compound & symmetry & case & functional & remark & result & expt. \\
\hline
GaSb & - & - & r²SCAN & - & longitudinal speed of sound in a polycrystal 4.277 km/s; transverse speed of sound in a polycrystal 2.515 km/s; elastic Debye temperature 271.0 K & longitudinal speed of sound = 4.26 km/s (298 K), transverse speed of sound = 2.52 km/s, Debye temperature = 270 K (ZnS type) \\
InAlO₃ & R32 & V_O⁰ defect (2-fold site), 40-atom cell, μi = μi(pure element) & revPBE & doubtful: it includes the strain energy of another functional's geometry & formation energy 4.78 eV & - \\
GeSiP₂ & - & sheet & PBE+D3(BJ) & - & electron affinity 4.02 eV & - \\
MgZn₃O₄ & P3m1 & - & r²SCAN & - & lattice constant a 3.236 Å; lattice constant c 10.41 Å & - \\
VSnSe₄ & C2/m & - & PBE+D3(BJ) & - & density of states within about 0.2 eV of the Fermi level 0.589 states/eV per atom; spin polarisation near the Fermi level 40.46 %; largest spin moment on one atom 0.943 μB & - \\
WMoTe₄ & Pmmn & - & rev-vdW-DF2 & doubtful & hole mass (harmonic mean over directions) 1.490 m_e & - \\
Sn₂Ge₂H & - & sheet & PBE+D3(BJ) & doubtful & work function 4.27 eV & - \\
TaWS₃Te & P3m1 & - & SCAN & doubtful: it includes the strain energy of another functional's geometry & formation energy -0.78 eV per atom & - \\